Simulation summary

Crystal	Space group	System	Functional	Remark	Result
(100) GaAl2BN4 surface	#82	thickness t = 8.5 Å	r²SCAN	-	⟨d_NN⟩ 1.693 Å; film thickness t from the outermost nuclear positions 7.885 Å; minimum interatomic distance 1.513 Å
MnPd14Ag	P4/mmm	-	HISS	-	largest local magnetic moment (spin contribution) 4.511 Bohr magnetons
(11-20) YScCS surface	#160	thickness t = 3.6 Å	MACE-MPA-0 (machine-learned potential)	-	specific surface energy 1.22 J m⁻²
W3GeSi5	#107	-	PET-MAD-S 1.6 (machine-learned potential)	-	min. optical phonon freq. at Γ (imag. as negative) 104.1 cm⁻¹
AgTaO3	P4/mbm	(100) surface, 8.3 Å film	r²SCAN+rVV10	-	computed direct gap E_g,dir 2.482 eV
(100) SrPd2Al surface	#59	thickness t = 8.6 Å	vdW-DF	-	E_vac − E_F 3.01 eV
TiSe2	#12	In substitutional on Ti, 1 out of 12	r²SCAN+D3(BJ)-ATM	-	DOS within ~0.4 eV of E_F 0.200 states/eV per atom
InAl3N4	#38	neutral vacancy on the N sublattice (next to 3 Al and 1 In), 32 atoms per supercell	r²SCAN	-	mean radial displacement of the defect's first coordination shell (positive outward) 0.020 Å; maximum atomic displacement in the host lattice 0.486 Å
Zn2SiO4-V	#74	Co substitutional on Zn (site 2 of 3), 1 out of 8	PBEsol+SOC	-	total spin magnetic moment of the cell 2.995 Bohr magnetons; largest local magnetic moment (spin contribution) 2.569 Bohr magnetons; largest orbital moment magnitude on any atom 0.249 Bohr magnetons
V8Ir	I4/mmm	(100) surface, 4.4 Å film	PET-OMAD-S (machine-learned potential)	-	specific surface energy 3.06 J m⁻²
(001) Pd5Au2Zn2 surface	#12	thickness t = 11.3 Å	HSE06	doubtful: it includes the strain energy of another functional's geometry	specific surface energy 1.26 J m⁻²
W2Ru3Ir3	#6	Ag substitutional on Ir (site 3 of 3), 1 out of 12	r²SCAN	-	substitutional energy 2.40 eV
Cs4N6BrCl	#65	-	GGA-PBEsol	-	E_form -0.82 eV per atom
TlNbOF4	#5	-	HISS	-	computed E_gap 5.34 eV
TaNbW4	#2	-	HSE06	-	atomic volume 16.4 Å³ per atom
(001) ReO3-type CaZrF6 surface	-	thickness t = 12.8 Å	GGA-PBEsol	-	electron affinity (EA) 2.82 eV
HfZrTaSe6	-	neutral Hf vacancy in a sheet, 36-atom cell, from the pure elements	LDA	-	formation energy 4.41 eV
Mg3CrPt12	P4/mmm	Pd substituting for Pt (site 3 of 5), 1 in 24	GGA-PBEsol	-	substitutional energy 0.12 eV
CsRb3Pd2H8	#81	-	SevenNet-l3i5 (machine-learned potential)	-	atomic volume 22.7 Å³ per atom
Ga6AlSb7	#146	neutral Al-on-Ga antisite defect (site 2 of 2), 28 atoms per supercell	r²SCAN	-	mean radial displacement of the defect's first coordination shell (positive outward) 0.012 Å; maximum atomic displacement in the host lattice 0.013 Å
Sr2CaLaTe4	#10	-	PBEsol+D3(BJ)	doubtful: it includes the strain energy of another functional's geometry	E_form -1.63 eV per atom
AgGa6	#123	Sn substitutional on Ga (12-fold site), 1 out of 24	r²SCAN	-	length of lattice vector a 4.037 Å; average of the 12 shortest interatomic distances from the doping site 3.004 Å; volume change per atom 2.425 %
SrScAs	P4/nmm	-	r²SCAN	-	length of lattice vector a 4.277 Å; cell length c 9.761 Å; D_calc 3.859 g/cm³; ⟨d_NN⟩ 2.945 Å; minimum interatomic distance 2.772 Å
Ba3SrNi2H8	#38	-	GGA-PBEsol	-	atomic volume 15.7 Å³ per atom
Al2B3N5	#119	Ga substitutional on B (site 2 of 2), 6.67% Ga-doped	TASK	-	computed largest spacing between adjacent energy levels near the Fermi level 3.628 eV; computed energy gap between occupied and unoccupied states 3.628 eV
MgCd2Te3	#156	-	MS1	-	computed largest spacing between adjacent energy levels near the Fermi level 1.318 eV; computed energy gap between occupied and unoccupied states 1.318 eV
(0001) RhZn2Ga surface	#194	thickness t = 4.0 Å	r²SCAN	-	⟨d_NN⟩ 2.449 Å; film thickness t from the outermost nuclear positions 2.482 Å; minimum interatomic distance 2.415 Å
NiGaO3	-	(001) slab, thickness ≈ 9 Å, indexed as {0001} in the underlying hexagonal cell, Sc substituted for the outermost Ga	SCAN+rVV10	-	electron affinity (EA) 6.34 eV
TaNbP2	#5	-	GGA-PBEsol	-	E_form -1.07 eV per atom
Pd2Co3NiSn8	#1	-	r²SCAN	-	avg. distance from Co to its 10 NNs 2.674 Å
Mo3C2Si	#194	Nb substitutional on Mo (6-fold site), 1 out of 24	r²SCAN	doubtful: the cells may differ in a second way, such as a distortion that only some of them made, so their differences needn't come from the stated change	DOS within ~0.4 eV of E_F 0.616 states/eV per atom
(110) WIr surface	#123	thickness t = 7.8 Å	WC	-	E_vac − E_F 4.93 eV